DFT results

LaBi2O4Br [P4/mmm]
functional: r2SCAN meta-GGA
average electron effective mass: 0.29 m0

KPbVO5 [C2/c]
functional: r2SCAN meta-GGA
average electron effective mass: 0.95 m0

Li4Ba3P4 [Immm]
functional: r2SCAN meta-GGA
average electron effective mass: 0.54 m0

NiScF6 [R-3]
functional: r²SCAN+U
average electron effective mass: 22.00 m0

Ba3MgIr2O9 [P63/mmc]
functional: HSE06 hybrid DFT
average electron effective mass: 9.30 m0

cubic perovskite CsCdF3
functional: r2SCAN meta-GGA
average electron effective mass: 0.43 m0

Cs3RbK4Br8 [R-3m]
functional: r²SCAN+rVV10
average electron effective mass: 0.39 m0

Ba2PaN3 [C2/m]
functional: r2SCAN meta-GGA
average electron effective mass: 1.00 m0

InVF3 [Pm-3m]
functional: r²SCAN+U
average electron effective mass: 0.43 m0

C4H3BrN2 [P21/c]
functional: r²SCAN+rVV10
average electron effective mass: 4.40 m0

Rb3Ca2PbF9 [P-3m1]
functional: r2SCAN meta-GGA
average electron effective mass: 1.60 m0

LiCaUBr6 [P-31c]
functional: r²SCAN+U
average electron effective mass: 5.70 m0

Ho3(SeO3)4F [P63mc]
functional: r2SCAN meta-GGA
average electron effective mass: 9.60 m0

Cu3Ta7O19 [P63/m]
functional: r2SCAN meta-GGA
average electron effective mass: 0.75 m0

HgGe(PO4)2 [C2/m]
functional: r2SCAN meta-GGA
average electron effective mass: 0.53 m0

Ti2Pt2SnSi [Pm]
functional: r2SCAN meta-GGA
average electron effective mass: 0.78 m0

Al2(SeO3)3 [P63/m]
functional: r2SCAN meta-GGA
average electron effective mass: 1.80 m0

InGaGeF6 [P3m1]
functional: r²SCAN+rVV10
average electron effective mass: 1.10 m0

Li4CdGe2S7 [Cc]
functional: r2SCAN meta-GGA
average electron effective mass: 0.75 m0

Tl4CePm3S8 [R-3m]
functional: r²SCAN+rVV10
average electron effective mass: 4.30 m0

C8H12CoN2O4S [Pmc21]
functional: r²SCAN+rVV10
average electron effective mass: 33.00 m0

Ra2MnB6O12 [R-3]
functional: r²SCAN+U
average electron effective mass: 0.46 m0

NpGe2F8 [C2/m]
functional: r²SCAN+rVV10
average electron effective mass: 30.00 m0

SnS [P3m1]
functional: r²SCAN+rVV10
average electron effective mass: 0.39 m0
measured: SnS (Pnma): electron mass 0.45 m_e (density-of-states, approximate)